Mo3 O36 Sc17 Tc1 [P1]
functional: r²SCAN
remark: the magnetic order is undecided
largest atomic moment: 1.71 μB
magnetisation: 0.00 T
lead of parallel spins over the best other order: -1 meV per magnetic atom

Fe2 Ir1 [I4/mmm]
functional: r²SCAN
largest atomic moment: 3.13 μB
magnetisation: 2.08 T
size of the spin polarisation at Fermi level: 40 %
lead of parallel spins over the best other order: 91 meV per magnetic atom

FeNiSi [Pnma]
functional: PBEsol
largest atomic moment: 1.43 μB
magnetisation: 0.54 T
size of the spin polarisation at Fermi level: 70 %
lead of parallel spins over the best other order: 34 meV per magnetic atom

Ni7 Pd1 [Fm-3m]
functional: r²SCAN
largest atomic moment: 0.88 μB
magnetisation: 0.73 T
size of the spin polarisation at Fermi level: 77 %
lead of parallel spins over the best other order: 66 meV per magnetic atom

Pd2 Rh1 [P-3m1]
functional: r²SCAN
largest atomic moment: 1.19 μB
magnetisation: 0.55 T
size of the spin polarisation at Fermi level: 32 %
lead of parallel spins over the best other order: 22 meV per magnetic atom

Ba15 Ca1 Cu8 O24 [C2]
functional: r2SCAN+U
largest atomic moment: 0.50 μB
magnetisation: 0.00 T

YTaGe [P4/nmm]
functional: r2SCAN+rVV10
largest atomic moment: 0.22 μB
magnetisation: 0.12 T
size of the spin polarisation at Fermi level: 28 %
lead of parallel spins over the best other order: 10 meV per magnetic atom

LiNiPt2O6 [C2/m]
functional: r²SCAN
remark: the magnetic order is undecided
largest atomic moment: 0.90 μB
magnetisation: 0.00 T
lead of parallel spins over the best other order: 0.0 meV per magnetic atom

Fe7 Ge3 [C2/m]
functional: r2SCAN+rVV10
largest atomic moment: 2.77 μB
magnetisation: 1.71 T
size of the spin polarisation at Fermi level: 30 %
lead of parallel spins over the best other order: 37 meV per magnetic atom

Mn1 Nb1 Pd6 [P4/mmm]
functional: r²SCAN
remark: the magnetic order is undecided
largest atomic moment: 4.28 μB
magnetisation: 0.45 T
size of the spin polarisation at Fermi level: 16 %
lead of parallel spins over the best other order: 2 meV per magnetic atom

Ag16Cu8NiO4(PO4)7 [P1]
functional: r²SCAN
remark: the magnetic order is undecided
largest atomic moment: 1.82 μB
magnetisation: 0.07 T
lead of parallel spins over the best other order: 0.0 meV per magnetic atom

Fe3 Ni13 [P-6m2]
functional: r²SCAN
largest atomic moment: 3.15 μB
magnetisation: 1.24 T
size of the spin polarisation at Fermi level: 64 %
lead of parallel spins over the best other order: 35 meV per magnetic atom

In31 Ru1 Se32 Te16 [Cm]
functional: r2SCAN+rVV10
remark: the magnetic order is undecided
largest atomic moment: 0.51 μB
magnetisation: 0.00 T
lead of parallel spins over the best other order: 0.0 meV per magnetic atom

B6 Er2 Ni21 [Fm-3m]
functional: r²SCAN
remark: 4f moments left out
largest atomic moment: 0.41 μB
magnetisation: 0.04 T
size of the spin polarisation at Fermi level: 12 %
lead of parallel spins over the best other order: 5 meV per magnetic atom

Al1 Ca16 O48 V15 [P-1]
functional: r2SCAN+U
remark: the magnetic order is undecided
largest atomic moment: 0.82 μB
magnetisation: 0.14 T
lead of parallel spins over the best other order: -5 meV per magnetic atom

Al4 Co5 Mn1 [P4/mmm]
functional: r²SCAN
remark: the magnetic order is undecided
largest atomic moment: 3.17 μB
magnetisation: 0.49 T
size of the spin polarisation at Fermi level: 40 %
lead of parallel spins over the best other order: 0.0 meV per magnetic atom

Mo1 O2 Sc1 [P2/c]
functional: r²SCAN
largest atomic moment: 1.59 μB
magnetisation: 0.00 T
size of the spin polarisation at Fermi level: 0.00 %
lead of parallel spins over the best other order: -278 meV per magnetic atom

Mn7 Mo8 O48 Sn1 Sr16 [P-1]
functional: r2SCAN+U
remark: the magnetic order is undecided
largest atomic moment: 4.17 μB
magnetisation: 0.03 T
lead of parallel spins over the best other order: -16 meV per magnetic atom

Co1 Si2 Tm2 [C2/m]
functional: r²SCAN
remark: 4f moments left out
largest atomic moment: 0.86 μB
magnetisation: 0.15 T
size of the spin polarisation at Fermi level: 54 %
lead of parallel spins over the best other order: 8 meV per magnetic atom

B2 Co5 Ga1 Ti2 [P4/mbm]
functional: r²SCAN
largest atomic moment: 0.55 μB
magnetisation: 0.17 T
size of the spin polarisation at Fermi level: 70 %
lead of parallel spins over the best other order: 7 meV per magnetic atom

La3 Pt1 Sn3 [C2/m]
functional: r²SCAN
remark: the magnetic order is undecided
largest atomic moment: 0.18 μB
magnetisation: 0.05 T
size of the spin polarisation at Fermi level: 45 %

Cr1 Ge2 Ni9 [P4/mmm]
functional: r²SCAN
remark: the magnetic order is undecided
largest atomic moment: 2.27 μB
magnetisation: 0.17 T
size of the spin polarisation at Fermi level: 42 %
lead of parallel spins over the best other order: 1 meV per magnetic atom

Mg1 O5 V2 [Cmcm]
functional: r2SCANh
largest atomic moment: 0.70 μB
magnetisation: 0.00 T
lead of parallel spins over the best other order: -5 meV per magnetic atom

Co1 Cr1 O4 [Cmcm]
functional: r2SCAN+U
largest atomic moment: 2.58 μB
magnetisation: 0.00 T
lead of parallel spins over the best other order: -6 meV per magnetic atom